Simulation summary

Calculations on the reaction Hf(OiPr)4 → Hf(OiPr)3* + OiPr* (Hf(OiPr)4 = tetraisopropoxohafnium) at a full inhibitor layer of butanethiol (bound by BuSH → C4H9S* + ½ H2; 6.1 per nm²), less one molecule per cell, on clean tungsten (110) surface (10 Pa gas pressure, 1.48 nm² cell) with transition-state theory on rev-vdW-DF2//r2SCAN+rVV10 (remark: not checked against measurements; from a constrained structure, not a true saddle; the reference layer relaxed to a lower form; with estimated vibrations) yield a log k (base 10, k in s⁻¹) for the surface reaction from the adsorbed state at 250 °C of -47.2.

Calculations on the reaction O-H* + GaCl3 → O-GaCl2* + HCl at a full inhibitor layer of aniline (bound by aniline + OH* → C6H6N* + H2O; 4.2 per nm²) on a-HfO2 with a surface OH coverage of 6.7 per nm² (10 Pa gas pressure, 1.19 nm² cell) with transition-state theory on optB88-vdW//r2SCAN+rVV10 (remark: not checked against measurements; one patch of a glass that a learned potential made; with estimated vibrations) yield a log k (base 10, k in s⁻¹) for the surface reaction from the adsorbed state at 250 °C of -1.8.

Calculations on the reaction [C6H6N]* + AlCl3 → Cl* + [C6H6N]AlCl2 at a full inhibitor layer of aniline (bound by aniline → C6H6N* + ½ H2; 5.4 per nm²) on bare Cu(111) (1.48 nm² cell, gas at 10 Pa) with transition-state theory on rev-vdW-DF2//r2SCAN+rVV10 (remark: not checked against measurements; a lower path may exist; a surface atom is drawn up, over an unknown barrier; an inhibitor lifts off the surface, over an unknown barrier; from a constrained structure, not a true saddle; includes a rearrangement of the surface; with estimated vibrations) yield a log k (base 10, k in s⁻¹) for the surface reaction from the adsorbed state at 250 °C of -11.5.

With transition-state theory on optB88-vdW//r2SCAN+rVV10, we obtain for the reaction [C2H5O]* + RuCp2 → C5H5* + [C2H5O]Ru(C5H5) (RuCp2 = bis(cyclopentadienyl)ruthenium) at a full inhibitor layer of ethanol (bound by EtOH → C2H5O* + ½ H2; 5.7 per nm²), less one molecule per cell, on clean ruthenium (0001) surface (10 Pa gas pressure, 1.57 nm² cell) (remark: not checked against measurements; a lower path may exist; an inhibitor lifts off the surface, over an unknown barrier; from a constrained structure, not a true saddle; with estimated vibrations) a log k (base 10, k in s⁻¹) for the surface reaction from the adsorbed state at 250 °C of -6.1.

Calculations on the reaction Ru(EtCp)2 → Ru(EtCp)* + EtCp* (Ru(EtCp)2 = bis(ethylcyclopentadienyl)ruthenium) on model Ru native oxide: disordered RuO2 overlayer on Ru(0001), 3.8 OH per nm² (10 Pa gas pressure, 1.57 nm² cell) with transition-state theory on optB88-vdW//r2SCAN+rVV10 (remark: r2SCAN+rVV10 missed its lab check on sticking probabilities; a lower path may exist; its electronic state is in doubt; one patch of a glass that a learned potential made; the saddle covers only part of the step; with estimated vibrations) yield a log k (base 10, k in s⁻¹) for the surface reaction from the adsorbed state at 250 °C of -2.5.

Calculations on the reaction SiH3Cl → SiH3* + Cl* (with one of the surface's OH pulled off it and onto the Si in the product's settled form, so that the unit has no bond to the surface) on amorphous Al2O3 with 7.2 OH per nm² (1.11 nm² cell, gas at 10 Pa) with transition-state theory on rev-vdW-DF2//r2SCAN+rVV10 (remark: this method missed its lab check on sticking probabilities; a lower path may exist; includes a surface proton's move; one patch of a glass that a learned potential made; the slab has a lower form; with estimated vibrations) yield a log k (base 10, k in s⁻¹) for the surface reaction from the adsorbed state at 250 °C of 0.8.

With transition-state theory on optB88-vdW//r2SCAN+rVV10, we obtain for the reaction [C4H12NSi]* + Mo(MeCp)(CO)2(NO) → [C4H12NSi]Mo(MeCp)(CO)(NO)* + CO (Mo(MeCp)(CO)2(NO) = dicarbonyl(methylcyclopentadienyl)(nitrosyl)molybdenum) at a full inhibitor layer of bis(dimethylamino)dimethylsilane (bound by SiMe2(NMe2)2 + H* → SiC4H12N* + C2H7N; 2.1 per nm²), less one molecule per cell, on a-SiO2 with a surface OH coverage of 4.1 per nm² (10 Pa gas pressure, 1.45 nm² cell) (remark: not checked against measurements; an unconfirmed saddle; one patch of a glass that a learned potential made; the reference layer relaxed to a lower form; the slab has a lower form; with estimated vibrations) a log k (base 10, k in s⁻¹) for the surface reaction from the adsorbed state at 250 °C of -9.6.

With transition-state theory on optB88-vdW//r2SCAN+rVV10, we obtain for the reaction MoCl5 → MoCl4* + Cl* at a full inhibitor layer of octylphosphonic acid (bound by OctPO3H2 → PC8H18O3* + ½ H2; 5.9 per nm²), less one molecule per cell, on bare Mo(110) (1.54 nm² cell, gas at 10 Pa) (remark: not checked against measurements; each molecule is taken to wait as the bound ion; from a constrained structure, not a true saddle; the adsorbed precursor is ionized, so this holds only at about one per cell; the reference layer relaxed to a lower form; the top may be a constrained point on the way into the layer; with estimated vibrations) a log k (base 10, k in s⁻¹) for the surface reaction from the adsorbed state at 400 °C of -6.7.

With transition-state theory on rev-vdW-DF2//r2SCAN+rVV10, we obtain for the reaction Ru(dmpd)* + H2 → RuH(dmpd)* + H* (with that H on an atom that held the fragment) on amorphous Ta2O5 at an OH density of 4.7 per nm² on which Ru(dmpd)2 has reacted with a surface O-H* to give O-Ru(dmpd)* and Hdmpd (10 Pa gas pressure, 1.27 nm² cell) (remark: not checked against measurements; a lower path may exist; an unconfirmed saddle; one patch of a glass that a learned potential made; the adsorbed and transition states count from slightly different forms of the surface; the precursor's own reaction is doubtful; the slab has a lower form; with estimated vibrations) a log k (base 10, k in s⁻¹) for the surface reaction from the adsorbed state at 250 °C of 2.0.

Calculations on the reaction MoO2Cl2 → MoO2Cl* + Cl* at a full inhibitor layer of (dimethylamino)trimethylsilane (bound by SiMe3(NMe2) → SiC5H14N* + ½ H2; 2.0 per nm²), less one molecule per cell, on bare tetragonal W2N(001), of the β-Mo2N type (1.46 nm² cell, gas at 10 Pa) with transition-state theory on optB88-vdW//r2SCAN+rVV10 (remark: not checked against measurements; its electronic state is in doubt; the slab has a lower form; with estimated vibrations) yield a log k (base 10, k in s⁻¹) for the surface reaction from the adsorbed state at 400 °C of 7.3.

Calculations on the reaction O-[C3H9Si]* + MoO2Cl2 → O-MoO2Cl* + [C3H9Si]Cl at a full inhibitor layer of (dimethylamino)trimethylsilane (bound by SiMe3(NMe2) + H* → SiC3H9* + C2H7N; 3.0 per nm²) on hydroxylated ZrO2(-111) in the monoclinic phase, with 4.5 bridging OH/nm² (10 Pa gas pressure, 1.33 nm² cell) with transition-state theory on rev-vdW-DF2//r2SCAN+rVV10 (remark: not checked against measurements; from a constrained structure, not a true saddle; the top may be a constrained point on the way into the layer; with estimated vibrations) yield a log k (base 10, k in s⁻¹) for the surface reaction from the adsorbed state at 400 °C of 2.4 and a log10 of the probability of reaction per gas-surface collision at 400 °C of -13.3.

With transition-state theory on rev-vdW-DF2//r2SCAN+rVV10, we obtain for the reaction O-[C3H9Si]* + Hf(NMe2)4 → O-Hf(NMe2)3* + [C3H9Si]NMe2 (Hf(NMe2)4 = tetrakis(dimethylamido)hafnium) at a full inhibitor layer of (dimethylamino)trimethylsilane (bound by SiMe3(NMe2) + H* → SiC3H9* + C2H7N; 2.3 per nm²), less one molecule per cell, on hydroxylated rutile SnO2(110), with 4.7 terminal OH and 4.7 bridging OH per nm² (1.29 nm² cell, gas at 10 Pa) (remark: not checked against measurements; from a constrained structure, not a true saddle; other bonds change too; sensitive to the slab's thickness; with estimated vibrations) a log k (base 10, k in s⁻¹) for the surface reaction from the adsorbed state at 250 °C of -19.1.

Calculations on the reaction N-H* + HfCp(NMe2)3 → N-Hf(C5H5)(NMe2)2* + HNMe2 (HfCp(NMe2)3 = (cyclopentadienyl)tris(dimethylamido)hafnium) at a full inhibitor layer of octylphosphonic acid (bound by OctPO3H2 + NH2* → PC8H18O3* + NH3; 4.3 per nm²) on a-Si3N4 with 4.3 NH2/nm² and 4.3 NH/nm² (10 Pa gas pressure, 1.16 nm² cell) with transition-state theory on rev-vdW-DF2//r2SCAN+rVV10 (remark: not checked against measurements; from a constrained structure, not a true saddle; its edge-sharing tetrahedra may be unusually reactive; one patch of a glass that a learned potential made; other bonds change too; the slab has a lower form; with estimated vibrations) yield a log k (base 10, k in s⁻¹) for the surface reaction from the adsorbed state at 250 °C of -131.4.

With transition-state theory on HSE06-D3(BJ)//r2SCAN+rVV10, we obtain for the reaction MoO2Cl2 → MoO2Cl* + Cl* at a full inhibitor layer of butanethiol (bound by BuSH + OH* → C4H9S* + H2O; 5.8 per nm²) on hydroxylated hexagonal La2O3(0001) (10.0 OH/nm²) (10 Pa gas pressure, 1.20 nm² cell) (remark: not checked against measurements; from a constrained structure, not a true saddle; the slab has a lower form; the surface has many forms, and lower ones may exist; with estimated vibrations) a log k (base 10, k in s⁻¹) for the surface reaction from the adsorbed state at 400 °C of 1.5.

Calculations on the reaction [C5H4N]* + MoO2Cl2 → Cl* + [C5H4N]MoO2Cl* at a full inhibitor layer of pyridine (bound by pyridine → C5H4N* + ½ H2; 4.2 per nm²) on clean platinum (111) surface (10 Pa gas pressure, 1.67 nm² cell) with transition-state theory on optB88-vdW//r2SCAN+rVV10 (remark: not checked against measurements; an unconfirmed saddle; the adsorbed precursor is ionized, so this holds only at about one per cell; with estimated vibrations) yield a log k (base 10, k in s⁻¹) for the surface reaction from the adsorbed state at 400 °C of -2.4.

With transition-state theory on rev-vdW-DF2//r2SCAN+rVV10, we obtain for the reaction GeCl4 → GeCl3* + Cl* on H-terminated Si0.5Ge0.5(100)-(2×1) (one H per dimer atom) (10 Pa gas pressure, 1.22 nm² cell) (remark: this method missed its lab check on sticking probabilities; one random arrangement of the alloy; other bonds change too; with estimated vibrations) a log k (base 10, k in s⁻¹) for the surface reaction from the adsorbed state at 250 °C of -0.7.

With transition-state theory on ωB97M-V//r2SCAN+rVV10, we obtain for the reaction O-[C5H13O2Si]* + MoO2Cl2 → O-MoOCl2(O[C5H13O2Si])* at a full inhibitor layer of trimethoxy(propyl)silane (bound by Si(nPr)(OMe)3 + H* → SiC5H13O2* + CH4O; 2.0 per nm²), less one molecule per cell, on amorphous WO3 with 4.1 OH per nm² (a model of tungsten's native oxide) (1.46 nm² cell, gas at 10 Pa) (remark: not checked against measurements; from a constrained structure, not a true saddle; one patch of a glass that a learned potential made; with estimated vibrations) a log k (base 10, k in s⁻¹) for the surface reaction from the adsorbed state at 400 °C of -1.3.

With transition-state theory on HSE06-D3(BJ)//r2SCAN+rVV10, we obtain for the reaction N-H* + Hf(MeCp)2Me(OMe) → N-Hf(MeCp)2Me* + MeOH (Hf(MeCp)2Me(OMe) = methoxo(methyl)bis(methylcyclopentadienyl)hafnium) on amorphous Si2N2O surface model with NH2, OH and NH groups at respective areal densities of 1.7, 3.4 and 3.4 nm⁻² (10 Pa gas pressure, 1.18 nm² cell) (remark: r2SCAN+rVV10 missed its lab check on sticking probabilities; its edge-sharing tetrahedra may be unusually reactive; one patch of a glass that a learned potential made; the slab has a lower form; with estimated vibrations) a log k (base 10, k in s⁻¹) for the surface reaction from the adsorbed state at 250 °C of -0.8.

Calculations on the reaction O-[C6H11]* + Hf(NMe2)4 → O-Hf(NMe2)3* + [C6H11]NMe2 (Hf(NMe2)4 = tetrakis(dimethylamido)hafnium) at a full inhibitor layer of 3-hexyne (bound by hexyne + H* → C6H11*; 2.7 per nm²), less one molecule per cell, on native oxide of molybdenum, modeled as amorphous MoO3 with 4.1 OH per nm² (10 Pa gas pressure, 1.46 nm² cell) with transition-state theory on HSE06-D3(BJ)//r2SCAN+rVV10 (remark: not checked against measurements; from a constrained structure, not a true saddle; its electronic state is in doubt; one patch of a glass that a learned potential made; with estimated vibrations) yield a log k (base 10, k in s⁻¹) for the surface reaction from the adsorbed state at 250 °C of 3.8.

With transition-state theory on HSE06-D3(BJ)//r2SCAN+rVV10, we obtain for the reaction Mo(NtBu)2(NMe2)* + H2 → MoH(NtBu)(NHtBu)(NMe2)* on Cu2O(100) with 5.6 bridging OH per nm² (a model of copper's native oxide), carrying the product of O-H* + Mo(NtBu)2(NMe2)2 → O-Mo(NtBu)2(NMe2)* + HNMe2 (10 Pa gas pressure, 1.43 nm² cell) (remark: not checked against measurements; a higher saddle may lie on the way; with estimated vibrations) a log k (base 10, k in s⁻¹) for the surface reaction from the adsorbed state at 250 °C of 1.6.

With transition-state theory on rev-vdW-DF2//r2SCAN+rVV10, we obtain for the reaction Si-H* + MoCl5 → Si-Cl* + MoHCl4 on silicon (100)-(2×1) surface in which every dimer carries one NH2 group and one hydrogen atom (NH2 always on the same side of the row) (10 Pa gas pressure, 1.18 nm² cell) (remark: this method missed its lab check on sticking probabilities; includes a rearrangement of the surface; the adsorbed molecule has a nearly broken bond; with estimated vibrations) a log k (base 10, k in s⁻¹) for the surface reaction from the adsorbed state at 250 °C of 1.8.

With transition-state theory on ωB97M-V//r2SCAN+rVV10, we obtain for the reaction MoOF3* + H2 → MoHF3(OH)* on NH2/NH3-terminated AlN(0001) (75%/25% of top-layer Al sites) after N-H* + MoOF4 → N-MoOF3* + HF (10 Pa gas pressure, 1.00 nm² cell) (remark: not checked against measurements; the adsorbed and transition states count from slightly different forms of the surface; the polar slab has an unscreened field; the precursor's own reaction is doubtful; the reference surface relaxed to a lower form; with estimated vibrations) a log k (base 10, k in s⁻¹) for the surface reaction from the adsorbed state at 250 °C of -8.5.